Formula  Space group  System  Theory  Remark  Surface formation energy [J/m²]
monoclinic Zr-Co-Ga compound Zr2CoGa (010)  P21/m  5.6 Å thick layer  DFT (PBEsol)  -  2.02
hexagonal hafnium nitride (Hf3N)  P6322  (11-20) face, 13.8 Å thick layer  hybrid DFT (HSE06)  doubtful: it includes the strain energy of another functional's geometry  2.86
orthorhombic yttrium scandium nitride (YSc2N3)  Cmcm  (100) face, 17.1 Å thick layer  hybrid DFT (HSE06)  -  1.61
rhombohedral scandium bismuth selenide (Sc2BiSe)  R-3m  (10-10) face, 4.6 Å thick layer  r2SCAN+D3(BJ)  doubtful: it includes the strain energy of another functional's geometry  0.91
tetragonal Pd-Cu compound PdCu8 (100)  I4/mmm  15.3 Å thick layer  HISS  doubtful: it includes the strain energy of another functional's geometry  1.56
tetragonal K2CdGeSe4 (100)  I-42m  7.9 Å thick layer  DFT (r2SCAN)  -  0.24
hexagonal ruthenium monoboride (10-10)  P63/mmc  4.9 Å thick layer  vdW-DF-C09  doubtful: it includes the strain energy of another functional's geometry  2.87
hexagonal Mg-Y-Rh-Zn compound Mg3Y3Rh2Zn (10-10)  P-62m  19.2 Å thick layer  SOGGA  doubtful: it includes the strain energy of another functional's geometry  1.32
Cs2PbSbH  P21/m  (010) surface, 13.9 Å film  PBEsol+D3(BJ)  doubtful: it includes the strain energy of another functional's geometry  0.52
tetragonal ordered Ga0.4Al0.6N (110)  I4/mmm  8.2 Å thick layer  r2SCAN+rVV10  doubtful: it includes the strain energy of another functional's geometry  1.57
rhombohedral silver bromide (AgBr3)  R-3m  (11-20) face, 6.3 Å thick layer  SCAN+rVV10  doubtful: it includes the strain energy of another functional's geometry  0.20
monoclinic ordered Cd0.8Zn0.2Te (010)  Cm  9.0 Å thick layer  N12  doubtful: it includes the strain energy of another functional's geometry  0.17
cubic yttrium hexaboride (110)  Pm-3m  11.5 Å thick layer  HISS  doubtful: it includes the strain energy of another functional's geometry  3.08
RhCoZnAl  F-43m  (110) surface, 10.3 Å film  DFT (PBEsol)  -  2.24
monoclinic barium scandium copper selenide (BaScCuSe3)  P21/m  (010) face, 8.0 Å thick layer  r2SCAN+D3(BJ)+SOC  doubtful: it includes the strain energy of another functional's geometry  0.73
tetragonal CaCo2B2N (100)  I4/mmm  3.4 Å thick layer  DFT (r2SCAN)  -  2.05
Mo3CoNi2Si3  Imm2  (100) surface, 5.5 Å film  DFT (r2SCAN)  -  2.05
orthorhombic barium strontium cadmium arsenide (BaSrCdAs2)  Cmc21  (110) face, 8.7 Å thick layer  DFT (r2SCAN)  -  0.85
tetragonal Ti-Nb compound TiNb (110)  P4/mmm  12.1 Å thick layer  HSE12  doubtful: it includes the strain energy of another functional's geometry  2.29
CdPbAsP  Cc  (010) surface, 4.3 Å film  PET-OMat-S (machine-learned potential)  -  0.36
tetragonal Au-Ag-In compound AuAgIn (110)  I4mm  12.6 Å thick layer  hybrid DFT (HSE06)  doubtful: it includes the strain energy of another functional's geometry  0.43
monoclinic Co-Au-In compound CoAu5In4 (010)  Cm  8.8 Å thick layer  PET-OMat-S (machine-learned potential)  -  0.69
monoclinic KGeF3 (010)  P21/m  11.2 Å thick layer  SOGGA  doubtful: it includes the strain energy of another functional's geometry  0.19
Y2CN2O2  P-3m1  (11-20) surface, 5.5 Å film  optB86b-vdW  doubtful: it includes the strain energy of another functional's geometry  1.23